Relaxed structures from a DFT study of the reaction N-H* + ZnEt2 → N-ZnEt* + C2H6 (first ligand exchange) on TiN(111), with a full layer of NH in the places of the next N

They can include metastable forms and reference structures, such as a clean host or a free molecule. Learned potentials proposed many of the starting structures, and made any amorphous part.

A slab (C4H22N48O12Ti48Zn), relaxed in r2SCAN+rVV10 with the first 48 atoms held:
135
Lattice="10.3475 0 0 -5.1737 8.9612 0 0 0 27.5" pbc="T T F"
O 1.725 0 6
O 6.898 0 6
O -0.862 1.494 6
O 4.311 1.494 6
O 1.725 2.987 6
O 6.898 2.987 6
O -0.862 4.481 6
O 4.311 4.481 6
O -3.449 5.974 6
O 1.725 5.974 6
O -0.862 7.468 6
O 4.312 7.468 6
Ti 3.449 0 6.95
Ti 8.623 0 6.95
Ti 0.862 1.494 6.95
Ti 6.036 1.494 6.95
Ti -1.725 2.987 6.95
Ti 3.449 2.987 6.95
Ti 0.862 4.481 6.95
Ti 6.036 4.481 6.95
Ti -1.725 5.974 6.95
Ti 3.449 5.974 6.95
Ti -4.311 7.468 6.95
Ti 0.862 7.468 6.95
N 0 0 8.169
N 5.174 0 8.169
N 2.587 1.494 8.169
N 7.761 1.494 8.169
N 0 2.987 8.169
N 5.174 2.987 8.169
N -2.587 4.481 8.169
N 2.587 4.481 8.169
N 0 5.974 8.169
N 5.174 5.974 8.169
N -2.587 7.468 8.169
N 2.587 7.468 8.169
Ti 1.725 0 9.389
Ti 6.898 0 9.389
Ti -0.862 1.494 9.389
Ti 4.311 1.494 9.389
Ti 1.725 2.987 9.389
Ti 6.898 2.987 9.389
Ti -0.862 4.481 9.389
Ti 4.311 4.481 9.389
Ti -3.449 5.974 9.389
Ti 1.725 5.974 9.389
Ti -0.862 7.468 9.389
Ti 4.312 7.468 9.389
N 3.449 0 10.611
N 8.623 0 10.613
N 0.862 1.493 10.612
N 6.037 1.494 10.611
N -1.725 2.987 10.611
N 3.45 2.987 10.61
N 0.863 4.481 10.61
N 6.036 4.481 10.611
N -1.725 5.974 10.611
N 3.45 5.975 10.611
N -4.312 7.468 10.612
N 0.863 7.468 10.612
Ti 0 0.001 11.839
Ti 5.174 0 11.834
Ti 2.589 1.494 11.833
Ti 7.761 1.495 11.837
Ti -0.001 2.989 11.833
Ti 5.174 2.988 11.834
Ti -2.588 4.481 11.833
Ti 2.587 4.481 11.832
Ti 0.001 5.974 11.833
Ti 5.175 5.975 11.836
Ti -2.585 7.468 11.835
Ti 2.587 7.468 11.838
N 1.725 2.987 13.048
N 1.726 0 13.052
N 6.898 0 13.054
N -0.863 1.494 13.055
N 4.311 1.493 13.051
N 6.899 2.987 13.052
N -0.864 4.48 13.05
N 4.312 4.481 13.051
N -3.449 5.974 13.052
N 1.724 5.974 13.05
N -0.863 7.468 13.052
N 4.311 7.468 13.056
Ti 3.445 0.003 14.288
Ti 8.622 0 14.296
Ti 0.864 1.499 14.281
Ti 6.034 1.493 14.282
Ti -1.72 2.986 14.291
Ti 3.452 2.991 14.28
Ti 0.866 4.486 14.277
Ti 6.04 4.477 14.284
Ti -1.725 5.973 14.282
Ti 3.452 5.973 14.286
Ti -4.312 7.466 14.287
Ti 0.857 7.469 14.285
N 5.172 0 15.359
N 2.587 1.497 15.354
N 7.759 1.493 15.359
N 0.005 2.989 15.356
N 5.174 2.986 15.356
N -2.585 4.48 15.359
N 2.586 4.481 15.356
N -0.001 5.973 15.352
N 5.176 5.973 15.357
N -2.588 7.468 15.358
N 2.585 7.47 15.354
N -5.171 8.958 15.351
H 5.163 0.006 16.373
H 0.043 0.055 16.362
H 2.596 1.531 16.367
H 7.722 1.51 16.373
H 0.036 3.021 16.37
H 5.168 2.99 16.371
H -2.583 4.479 16.374
H 2.566 4.459 16.37
H -0.013 5.94 16.366
H 5.196 5.958 16.372
H 2.556 7.405 16.365
H -2.571 7.457 16.373
H -0.864 1.581 17.668
H 3.436 5.899 17.752
H 1.47 0.532 17.945
H 1.095 6.956 17.918
Zn 3.861 8.24 18.538
C -0.56 1.063 18.585
C 3.106 6.458 18.636
C 0.967 1.105 18.73
H 1.356 2.129 18.676
H 1.189 5.394 18.723
C 1.576 6.419 18.741
H 9.32 1.612 19.411
H 3.551 5.946 19.497
H 1.294 0.688 19.686
H 1.223 6.878 19.668

A slab (C4H22N48O12Ti48Zn), relaxed in r2SCAN+rVV10 with the first 48 atoms held:
135
Lattice="10.3475 0 0 -5.1737 8.9612 0 0 0 27.5" pbc="T T F"
O 1.725 0 6
O 6.898 0 6
O -0.862 1.494 6
O 4.311 1.494 6
O 1.725 2.987 6
O 6.898 2.987 6
O -0.862 4.481 6
O 4.311 4.481 6
O -3.449 5.974 6
O 1.725 5.974 6
O -0.862 7.468 6
O 4.312 7.468 6
Ti 3.449 0 6.95
Ti 8.623 0 6.95
Ti 0.862 1.494 6.95
Ti 6.036 1.494 6.95
Ti -1.725 2.987 6.95
Ti 3.449 2.987 6.95
Ti 0.862 4.481 6.95
Ti 6.036 4.481 6.95
Ti -1.725 5.974 6.95
Ti 3.449 5.974 6.95
Ti -4.311 7.468 6.95
Ti 0.862 7.468 6.95
N 0 0 8.169
N 5.174 0 8.169
N 2.587 1.494 8.169
N 7.761 1.494 8.169
N 0 2.987 8.169
N 5.174 2.987 8.169
N -2.587 4.481 8.169
N 2.587 4.481 8.169
N 0 5.974 8.169
N 5.174 5.974 8.169
N -2.587 7.468 8.169
N 2.587 7.468 8.169
Ti 1.725 0 9.389
Ti 6.898 0 9.389
Ti -0.862 1.494 9.389
Ti 4.311 1.494 9.389
Ti 1.725 2.987 9.389
Ti 6.898 2.987 9.389
Ti -0.862 4.481 9.389
Ti 4.311 4.481 9.389
Ti -3.449 5.974 9.389
Ti 1.725 5.974 9.389
Ti -0.862 7.468 9.389
Ti 4.312 7.468 9.389
N 3.449 0.001 10.61
N 8.624 0 10.61
N 0.863 1.494 10.61
N 6.036 1.494 10.609
N -1.724 2.987 10.609
N 3.449 2.988 10.611
N 0.863 4.481 10.611
N 6.036 4.481 10.61
N -1.725 5.975 10.609
N 3.449 5.974 10.612
N -4.311 7.468 10.61
N 0.863 7.468 10.61
Ti 0 0.001 11.834
Ti 5.173 0.002 11.831
Ti 2.588 1.494 11.833
Ti 7.76 1.495 11.83
Ti 0 2.986 11.833
Ti 5.175 2.987 11.831
Ti -2.585 4.482 11.831
Ti 2.586 4.481 11.838
Ti 0 5.976 11.832
Ti 5.174 5.973 11.837
Ti -2.585 7.469 11.834
Ti 2.587 7.469 11.836
N 6.898 0.002 13.049
N 6.898 2.987 13.048
N 1.725 0.001 13.051
N -0.862 1.493 13.05
N 4.311 1.494 13.051
N 1.725 2.986 13.053
N -0.863 4.481 13.05
N 4.31 4.481 13.054
N -3.448 5.974 13.051
N 1.725 5.974 13.053
N -0.863 7.468 13.051
N 4.31 7.467 13.054
Ti 3.451 0 14.283
Ti 8.627 0.004 14.283
Ti 0.869 1.499 14.285
Ti 6.038 1.488 14.283
Ti -1.724 2.985 14.28
Ti 3.453 2.991 14.29
Ti 0.858 4.483 14.284
Ti 6.036 4.478 14.282
Ti -1.73 5.972 14.287
Ti 3.447 5.98 14.297
Ti -4.31 7.472 14.284
Ti 0.857 7.465 14.277
N 5.177 5.978 15.346
N 0.003 0.002 15.353
N 2.589 1.494 15.357
N 7.761 1.494 15.354
N 0 2.988 15.355
N 5.177 2.988 15.357
N 2.586 4.482 15.357
N 7.759 4.478 15.353
N -0.002 5.974 15.356
N -2.588 7.468 15.359
N 2.586 7.468 15.355
N 0.003 8.96 15.357
H 0.012 0.014 16.368
H 5.165 0.005 16.372
H 2.593 1.492 16.372
H 7.755 1.489 16.369
H -0.009 2.988 16.37
H 5.203 2.967 16.371
H 7.765 4.443 16.367
H 2.552 4.473 16.371
H 5.2 5.929 16.358
H -0.009 5.977 16.371
H -2.575 7.476 16.373
H 2.506 7.55 16.364
H 4.271 4.591 17.728
H 6.643 5.572 17.91
H 8.972 0.466 17.961
H 2.184 8.797 18.145
Zn 3.89 6.963 18.466
C 4.601 5.165 18.602
C 3.188 8.768 18.588
C 6.127 5.08 18.741
H 6.479 4.042 18.765
H 4.125 4.689 19.468
H 6.476 5.559 19.659
C 8.315 0.341 20.025
H 7.925 1.363 20.07
H 9.306 0.358 20.485
H 2.504 8.689 20.667

A slab (C4H22N48O12Ti48Zn), relaxed in r2SCAN+rVV10 with the first 48 atoms held:
135
Lattice="10.3475 0 0 -5.1737 8.9612 0 0 0 27.5" pbc="T T F"
O 1.725 0 6
O 6.898 0 6
O -0.862 1.494 6
O 4.311 1.494 6
O 1.725 2.987 6
O 6.898 2.987 6
O -0.862 4.481 6
O 4.311 4.481 6
O -3.449 5.974 6
O 1.725 5.974 6
O -0.862 7.468 6
O 4.312 7.468 6
Ti 3.449 0 6.95
Ti 8.623 0 6.95
Ti 0.862 1.494 6.95
Ti 6.036 1.494 6.95
Ti -1.725 2.987 6.95
Ti 3.449 2.987 6.95
Ti 0.862 4.481 6.95
Ti 6.036 4.481 6.95
Ti -1.725 5.974 6.95
Ti 3.449 5.974 6.95
Ti -4.311 7.468 6.95
Ti 0.862 7.468 6.95
N 0 0 8.169
N 5.174 0 8.169
N 2.587 1.494 8.169
N 7.761 1.494 8.169
N 0 2.987 8.169
N 5.174 2.987 8.169
N -2.587 4.481 8.169
N 2.587 4.481 8.169
N 0 5.974 8.169
N 5.174 5.974 8.169
N -2.587 7.468 8.169
N 2.587 7.468 8.169
Ti 1.725 0 9.389
Ti 6.898 0 9.389
Ti -0.862 1.494 9.389
Ti 4.311 1.494 9.389
Ti 1.725 2.987 9.389
Ti 6.898 2.987 9.389
Ti -0.862 4.481 9.389
Ti 4.311 4.481 9.389
Ti -3.449 5.974 9.389
Ti 1.725 5.974 9.389
Ti -0.862 7.468 9.389
Ti 4.312 7.468 9.389
N 3.449 0 10.609
N 8.623 0 10.61
N 0.862 1.494 10.609
N 6.036 1.494 10.609
N -1.724 2.987 10.61
N 3.449 2.987 10.61
N 0.863 4.481 10.61
N 6.036 4.481 10.609
N -1.725 5.974 10.609
N 3.45 5.975 10.611
N -4.312 7.468 10.61
N 0.863 7.468 10.609
Ti -0.001 0 11.835
Ti 5.172 0.003 11.831
Ti 2.589 1.493 11.831
Ti 7.76 1.496 11.833
Ti 0 2.986 11.834
Ti 5.176 2.988 11.831
Ti -2.587 4.483 11.832
Ti 2.587 4.481 11.835
Ti -0.001 5.974 11.832
Ti 5.174 5.972 11.835
Ti -2.585 7.468 11.833
Ti 2.588 7.468 11.836
N 1.725 0 13.05
N 6.898 0.002 13.049
N 4.311 1.493 13.05
N 1.724 2.986 13.049
N -0.864 7.468 13.049
N -0.863 1.494 13.053
N 6.899 2.988 13.051
N -0.863 4.481 13.051
N 4.312 4.481 13.052
N -3.449 5.973 13.051
N 1.725 5.973 13.051
N 4.31 7.466 13.053
Ti 8.624 0.006 14.29
Ti 0.866 1.498 14.286
Ti 6.033 1.491 14.283
Ti -1.722 2.989 14.288
Ti 3.452 2.986 14.277
Ti 0.864 4.488 14.286
Ti 6.036 4.477 14.285
Ti -1.726 5.974 14.284
Ti 3.45 5.979 14.296
Ti -4.311 7.467 14.28
Ti 0.857 7.469 14.273
Ti -1.727 8.959 14.286
N 0.001 0.002 15.343
N 2.587 7.475 15.348
N 2.585 1.495 15.357
N 7.761 1.493 15.36
N 0.003 2.992 15.354
N 5.173 2.986 15.356
N -2.587 4.48 15.358
N 2.587 4.48 15.354
N 0.001 5.977 15.354
N 5.174 5.975 15.362
N -2.589 7.468 15.358
N 0 8.96 15.356
H 2.583 1.489 16.372
H 7.733 1.51 16.374
H 0.026 3.015 16.368
H 5.17 2.98 16.371
H 2.609 4.419 16.366
H -2.581 4.48 16.373
H 0.004 5.986 16.369
H 5.207 5.956 16.377
H -2.578 7.461 16.372
H 2.481 7.461 16.356
H -5.147 8.942 16.354
H -0.006 8.954 16.371
H -0.572 1.445 17.746
H 2.061 5.884 17.701
H -4.277 8.311 18.092
H 1.229 7.222 18.446
C 2.069 6.529 18.587
Zn 3.711 7.561 18.597
C -0.115 1.178 18.704
H 0.811 1.759 18.789
C 5.312 8.629 18.817
H -0.788 1.532 19.489
H 0.916 5.123 19.808
H -4.611 8.398 19.801
C 1.853 5.688 19.851
H 2.657 4.963 19.998
H 1.813 6.306 20.751

A slab (C4H22N48O12Ti48Zn), relaxed in r2SCAN+rVV10 with the first 48 atoms held:
135
Lattice="10.3475 0 0 -5.1737 8.9612 0 0 0 27.5" pbc="T T F"
O 1.725 0 6
O 6.898 0 6
O -0.862 1.494 6
O 4.312 1.494 6
O 1.725 2.987 6
O 6.898 2.987 6
O -0.862 4.481 6
O 4.312 4.481 6
O -3.449 5.974 6
O 1.725 5.974 6
O -0.862 7.468 6
O 4.312 7.468 6
Ti 3.449 0 6.95
Ti 8.623 0 6.95
Ti 0.862 1.494 6.95
Ti 6.036 1.494 6.95
Ti -1.725 2.987 6.95
Ti 3.449 2.987 6.95
Ti 0.862 4.481 6.95
Ti 6.036 4.481 6.95
Ti -1.725 5.974 6.95
Ti 3.449 5.974 6.95
Ti -4.312 7.468 6.95
Ti 0.862 7.468 6.95
N 0 0 8.17
N 5.174 0 8.17
N 2.587 1.494 8.17
N 7.761 1.494 8.17
N 0 2.987 8.17
N 5.174 2.987 8.17
N -2.587 4.481 8.17
N 2.587 4.481 8.17
N 0 5.974 8.17
N 5.174 5.974 8.17
N -2.587 7.468 8.17
N 2.587 7.468 8.17
Ti 1.725 0 9.389
Ti 6.898 0 9.389
Ti -0.862 1.494 9.389
Ti 4.312 1.494 9.389
Ti 1.725 2.987 9.389
Ti 6.898 2.987 9.389
Ti -0.862 4.481 9.389
Ti 4.312 4.481 9.389
Ti -3.449 5.974 9.389
Ti 1.725 5.974 9.389
Ti -0.862 7.468 9.389
Ti 4.312 7.468 9.389
N 3.449 0.001 10.611
N 8.623 0 10.611
N 0.863 1.494 10.611
N 6.036 1.494 10.61
N -1.724 2.988 10.61
N 3.449 2.988 10.611
N 0.863 4.481 10.611
N 6.036 4.481 10.611
N -1.724 5.975 10.611
N 3.45 5.974 10.612
N -4.311 7.468 10.611
N 0.863 7.468 10.611
Ti 0.001 0.001 11.836
Ti 5.174 0.001 11.832
Ti 2.586 1.494 11.834
Ti 7.761 1.495 11.831
Ti 0 2.987 11.833
Ti 5.173 2.987 11.833
Ti -2.585 4.481 11.832
Ti 2.588 4.48 11.837
Ti 0.001 5.975 11.834
Ti 5.174 5.974 11.838
Ti -2.586 7.468 11.835
Ti 2.587 7.468 11.837
N 6.898 0 13.049
N 6.899 2.987 13.048
N 1.725 0 13.052
N -0.862 1.493 13.051
N 4.31 1.494 13.05
N 1.725 2.986 13.053
N -0.863 4.481 13.051
N 4.311 4.48 13.055
N -3.448 5.974 13.052
N 1.725 5.974 13.054
N -0.863 7.467 13.052
N 4.311 7.467 13.054
Ti 3.449 0.001 14.282
Ti 8.626 0.003 14.284
Ti 0.867 1.498 14.286
Ti 6.04 1.49 14.276
Ti -1.722 2.985 14.28
Ti 3.455 2.989 14.291
Ti 0.86 4.483 14.282
Ti 6.038 4.478 14.282
Ti -1.73 5.972 14.288
Ti 3.448 5.977 14.296
Ti -4.312 7.472 14.287
Ti 0.857 7.467 14.286
N 0.001 0.002 15.357
N 5.173 0.001 15.352
N 2.589 1.494 15.359
N 7.759 1.493 15.356
N 0.001 2.988 15.356
N 5.179 2.984 15.355
N 2.586 4.481 15.359
N 7.76 4.477 15.355
N -0.002 5.973 15.358
N 5.176 5.978 15.352
N -2.588 7.467 15.358
N 2.585 7.467 15.353
H 0.007 0.013 16.372
H 5.165 0.034 16.366
H 2.59 1.491 16.374
H 7.743 1.515 16.371
H -0.01 2.986 16.371
H 5.216 2.952 16.368
H 7.767 4.448 16.368
H 2.552 4.464 16.373
H 5.216 5.933 16.364
H -0.015 5.967 16.373
H -2.572 7.48 16.373
H 2.561 7.539 16.363
H 4.328 4.338 17.654
H 3.28 8.96 17.847
H 0.99 7.798 17.861
H 6.619 5.462 17.951
C 4.608 4.851 18.58
Zn 3.779 6.602 18.559
H 6.562 3.858 18.672
C 6.135 4.866 18.731
C 1.41 8.305 18.735
C 2.944 8.345 18.69
H 6.147 0.349 18.764
H 4.159 4.27 19.395
H 1.046 7.772 19.617
H 3.33 8.838 19.59
H 6.443 5.289 19.69

A slab (C2H16N48O12Ti48Zn), relaxed in r2SCAN+rVV10 with the first 48 atoms held:
127
Lattice="10.3475 0 0 -5.1737 8.9612 0 0 0 27.5" pbc="T T F"
O 1.725 0 6
O 6.898 0 6
O -0.862 1.494 6
O 4.311 1.494 6
O 1.725 2.987 6
O 6.898 2.987 6
O -0.862 4.481 6
O 4.311 4.481 6
O -3.449 5.974 6
O 1.725 5.974 6
O -0.862 7.468 6
O 4.312 7.468 6
Ti 3.449 0 6.95
Ti 8.623 0 6.95
Ti 0.862 1.494 6.95
Ti 6.036 1.494 6.95
Ti -1.725 2.987 6.95
Ti 3.449 2.987 6.95
Ti 0.862 4.481 6.95
Ti 6.036 4.481 6.95
Ti -1.725 5.974 6.95
Ti 3.449 5.974 6.95
Ti -4.311 7.468 6.95
Ti 0.862 7.468 6.95
N 0 0 8.169
N 5.174 0 8.169
N 2.587 1.494 8.169
N 7.761 1.494 8.169
N 0 2.987 8.169
N 5.174 2.987 8.169
N -2.587 4.481 8.169
N 2.587 4.481 8.169
N 0 5.974 8.169
N 5.174 5.974 8.169
N -2.587 7.468 8.169
N 2.587 7.468 8.169
Ti 1.725 0 9.389
Ti 6.898 0 9.389
Ti -0.862 1.494 9.389
Ti 4.311 1.494 9.389
Ti 1.725 2.987 9.389
Ti 6.898 2.987 9.389
Ti -0.862 4.481 9.389
Ti 4.311 4.481 9.389
Ti -3.449 5.974 9.389
Ti 1.725 5.974 9.389
Ti -0.862 7.468 9.389
Ti 4.312 7.468 9.389
N 3.45 0.003 10.613
N 0.865 1.497 10.612
N 6.033 1.494 10.613
N 3.448 2.989 10.614
N 8.62 2.985 10.607
N 0.861 4.479 10.613
N 6.032 4.481 10.612
N -1.724 5.974 10.61
N 3.451 5.974 10.613
N -4.308 7.47 10.607
N 0.865 7.463 10.611
N 3.45 8.96 10.61
Ti 0.004 0 11.824
Ti 2.592 1.495 11.839
Ti 7.758 1.493 11.834
Ti -0.015 2.979 11.831
Ti 5.17 2.984 11.838
Ti 2.583 4.488 11.845
Ti 7.759 4.477 11.823
Ti 0.002 5.98 11.838
Ti 5.189 5.984 11.832
Ti -2.584 7.47 11.834
Ti 2.581 7.47 11.838
Ti 0.006 8.952 11.824
N 9.483 1.487 13.049
N -0.853 4.476 13.045
N -3.442 5.972 13.048
N 4.311 7.457 13.045
N 6.89 0 13.051
N 4.305 1.504 13.056
N 1.726 2.985 13.053
N 6.899 2.986 13.051
N 4.311 4.479 13.053
N 1.719 5.983 13.06
N -0.858 7.475 13.051
N -3.448 8.96 13.051
Ti 8.638 0.006 14.243
Ti -1.736 5.965 14.243
Ti 0.859 1.493 14.282
Ti 6.037 1.488 14.286
Ti 8.616 2.982 14.284
Ti 0.871 4.463 14.293
Ti 6.04 4.484 14.281
Ti 3.462 5.959 14.293
Ti -4.302 7.473 14.284
Ti 0.86 7.473 14.29
Ti -1.719 8.958 14.287
Ti 3.421 3.038 14.372
N 2.591 4.475 15.328
N 5.174 0 15.363
N 2.584 1.485 15.357
N 7.762 1.479 15.353
N -0.011 2.978 15.356
N 5.183 2.985 15.357
N -2.581 4.481 15.352
N 0.023 5.966 15.415
N 5.188 5.979 15.356
N 2.582 7.443 15.416
N -2.575 7.459 15.353
N 5.171 8.956 15.352
H -0.442 6.049 16.316
H 2.742 7.892 16.314
H 0.001 0.008 16.367
H 2.571 1.494 16.372
H 7.771 1.508 16.368
H -0.007 2.988 16.371
H 5.183 3.001 16.372
H 7.752 4.484 16.367
H 5.178 5.981 16.371
H -2.604 7.463 16.368
H 0.005 8.957 16.378
Zn 1.897 5.68 16.665
H -0.126 7.48 18.202
H 1.407 8.333 18.229
C 1.598 6.172 18.529
C 0.856 7.503 18.685
H 1.035 5.375 19.026
H 2.559 6.221 19.052
H 0.688 7.772 19.734

A slab (C2H16N48O12Ti48Zn), relaxed in r2SCAN+rVV10 with the first 48 atoms held:
127
Lattice="10.3475 0 0 -5.1737 8.9612 0 0 0 27.5" pbc="T T F"
O 1.725 0 6
O 6.898 0 6
O -0.862 1.494 6
O 4.311 1.494 6
O 1.725 2.987 6
O 6.898 2.987 6
O -0.862 4.481 6
O 4.311 4.481 6
O -3.449 5.974 6
O 1.725 5.974 6
O -0.862 7.468 6
O 4.312 7.468 6
Ti 3.449 0 6.95
Ti 8.623 0 6.95
Ti 0.862 1.494 6.95
Ti 6.036 1.494 6.95
Ti -1.725 2.987 6.95
Ti 3.449 2.987 6.95
Ti 0.862 4.481 6.95
Ti 6.036 4.481 6.95
Ti -1.725 5.974 6.95
Ti 3.449 5.974 6.95
Ti -4.311 7.468 6.95
Ti 0.862 7.468 6.95
N 0 0 8.169
N 5.174 0 8.169
N 2.587 1.494 8.169
N 7.761 1.494 8.169
N 0 2.987 8.169
N 5.174 2.987 8.169
N -2.587 4.481 8.169
N 2.587 4.481 8.169
N 0 5.974 8.169
N 5.174 5.974 8.169
N -2.587 7.468 8.169
N 2.587 7.468 8.169
Ti 1.725 0 9.389
Ti 6.898 0 9.389
Ti -0.862 1.494 9.389
Ti 4.311 1.494 9.389
Ti 1.725 2.987 9.389
Ti 6.898 2.987 9.389
Ti -0.862 4.481 9.389
Ti 4.311 4.481 9.389
Ti -3.449 5.974 9.389
Ti 1.725 5.974 9.389
Ti -0.862 7.468 9.389
Ti 4.312 7.468 9.389
N 3.446 0.003 10.607
N 0.859 1.494 10.612
N 6.039 1.491 10.611
N -1.723 2.985 10.612
N 3.449 2.989 10.609
N 0.865 4.486 10.609
N 6.04 4.479 10.607
N -1.723 5.975 10.609
N 3.451 5.974 10.613
N 0.861 7.469 10.613
N 6.032 7.469 10.611
N 3.448 8.959 10.614
Ti -0.003 0.004 11.838
Ti 5.159 0.01 11.831
Ti 2.584 1.495 11.834
Ti 7.766 1.493 11.838
Ti 0.007 2.998 11.824
Ti 5.179 2.988 11.822
Ti -2.584 4.479 11.834
Ti 2.581 4.48 11.838
Ti 0.002 5.969 11.837
Ti 5.188 5.966 11.831
Ti -2.588 7.472 11.823
Ti 2.583 7.462 11.844
N 4.31 1.5 13.048
N 4.311 4.491 13.044
N -3.443 5.976 13.048
N -0.853 7.473 13.044
N 1.725 0.001 13.051
N 6.9 0.001 13.052
N 9.479 1.483 13.056
N 1.717 2.987 13.05
N 6.899 2.988 13.051
N -0.859 4.474 13.051
N 1.719 5.965 13.06
N 4.312 7.469 13.053
Ti 3.463 2.983 14.242
Ti -1.735 5.984 14.242
Ti 3.442 0.006 14.284
Ti 0.863 1.501 14.286
Ti 6.032 1.496 14.281
Ti -1.719 2.991 14.286
Ti 0.86 4.476 14.289
Ti 6.045 4.478 14.284
Ti 3.462 5.991 14.293
Ti -4.307 7.466 14.281
Ti 0.87 7.486 14.291
Ti 3.42 8.91 14.373
N 2.59 7.473 15.328
N 0.009 0.002 15.357
N 5.162 0.01 15.356
N 2.588 1.509 15.352
N 7.757 1.503 15.357
N 0 2.987 15.363
N 5.17 2.992 15.351
N -2.575 4.489 15.353
N 2.583 4.505 15.415
N 0.024 5.983 15.416
N 5.187 5.969 15.356
N -2.58 7.467 15.352
H 2.747 4.059 16.314
H -0.446 5.901 16.315
H 5.168 0 16.37
H 2.599 1.48 16.367
H 7.744 1.498 16.371
H 0.006 2.996 16.378
H 5.174 2.979 16.366
H 7.741 4.485 16.367
H 5.176 5.97 16.371
H -2.589 7.464 16.367
H -5.163 8.95 16.372
Zn 1.89 6.265 16.661
H 1.368 3.611 18.209
H -0.15 4.492 18.213
C 1.606 5.764 18.526
C 0.84 4.447 18.681
H 2.574 5.69 19.031
H 1.068 6.567 19.041
H 0.683 4.171 19.73

A slab (C2H16N48O12Ti48Zn), relaxed in r2SCAN+rVV10 with the first 48 atoms held:
127
Lattice="10.3475 0 0 -5.1737 8.9612 0 0 0 27.5" pbc="T T F"
O 1.725 0 6
O 6.898 0 6
O -0.862 1.494 6
O 4.311 1.494 6
O 1.725 2.987 6
O 6.898 2.987 6
O -0.862 4.481 6
O 4.311 4.481 6
O -3.449 5.974 6
O 1.725 5.974 6
O -0.862 7.468 6
O 4.312 7.468 6
Ti 3.449 0 6.95
Ti 8.623 0 6.95
Ti 0.862 1.494 6.95
Ti 6.036 1.494 6.95
Ti -1.725 2.987 6.95
Ti 3.449 2.987 6.95
Ti 0.862 4.481 6.95
Ti 6.036 4.481 6.95
Ti -1.725 5.974 6.95
Ti 3.449 5.974 6.95
Ti -4.311 7.468 6.95
Ti 0.862 7.468 6.95
N 0 0 8.169
N 5.174 0 8.169
N 2.587 1.494 8.169
N 7.761 1.494 8.169
N 0 2.987 8.169
N 5.174 2.987 8.169
N -2.587 4.481 8.169
N 2.587 4.481 8.169
N 0 5.974 8.169
N 5.174 5.974 8.169
N -2.587 7.468 8.169
N 2.587 7.468 8.169
Ti 1.725 0 9.389
Ti 6.898 0 9.389
Ti -0.862 1.494 9.389
Ti 4.311 1.494 9.389
Ti 1.725 2.987 9.389
Ti 6.898 2.987 9.389
Ti -0.862 4.481 9.389
Ti 4.311 4.481 9.389
Ti -3.449 5.974 9.389
Ti 1.725 5.974 9.389
Ti -0.862 7.468 9.389
Ti 4.312 7.468 9.389
N 3.45 0.003 10.612
N 0.865 1.497 10.611
N 6.033 1.494 10.612
N 3.448 2.989 10.614
N 8.62 2.985 10.607
N 0.861 4.479 10.613
N 6.032 4.481 10.612
N -1.724 5.974 10.609
N 3.452 5.974 10.613
N -4.308 7.47 10.607
N 0.865 7.463 10.609
N 3.45 8.96 10.609
Ti 0.005 0 11.823
Ti 2.592 1.495 11.838
Ti 7.758 1.493 11.834
Ti -0.016 2.979 11.831
Ti 5.171 2.984 11.838
Ti 2.583 4.487 11.844
Ti 7.759 4.477 11.823
Ti 0.002 5.98 11.837
Ti 5.189 5.984 11.831
Ti -2.584 7.47 11.835
Ti 2.581 7.47 11.837
Ti 0.005 8.952 11.823
N 6.889 0 13.05
N 9.483 1.487 13.048
N -0.852 4.476 13.046
N -3.442 5.972 13.049
N 4.311 7.457 13.043
N 4.305 1.504 13.056
N 1.725 2.986 13.052
N 6.899 2.986 13.051
N 4.312 4.479 13.052
N 1.719 5.983 13.059
N -0.858 7.475 13.051
N -3.449 8.96 13.052
Ti 8.638 0.005 14.24
Ti -1.735 5.965 14.243
Ti 0.859 1.493 14.281
Ti 6.037 1.488 14.287
Ti 8.615 2.981 14.285
Ti 0.872 4.463 14.296
Ti 6.04 4.484 14.281
Ti 3.462 5.959 14.291
Ti -4.302 7.472 14.285
Ti 0.86 7.474 14.288
Ti -1.72 8.959 14.286
Ti 3.421 3.039 14.372
N 2.59 4.475 15.326
N 5.175 -0.001 15.365
N 2.584 1.486 15.358
N 7.763 1.478 15.353
N -0.012 2.977 15.357
N 5.183 2.986 15.357
N -2.58 4.481 15.352
N 0.026 5.966 15.419
N 5.187 5.98 15.356
N 2.584 7.443 15.411
N -2.575 7.459 15.353
N 5.17 8.956 15.352
H -0.444 6.052 16.317
H 2.743 7.9 16.306
H -0.007 0.011 16.366
H 5.167 0 16.38
H 2.569 1.504 16.373
H 7.774 1.492 16.368
H -0.009 2.987 16.371
H 5.186 3 16.372
H 7.753 4.482 16.367
H 5.172 5.978 16.371
H -2.608 7.463 16.367
Zn 1.897 5.696 16.657
H 1.493 8.344 18.209
C 1.721 6.192 18.538
H 3.144 7.852 18.557
C 2.096 7.652 18.806
H 0.688 6.013 18.858
H 2.338 5.532 19.154
H 1.961 7.938 19.855
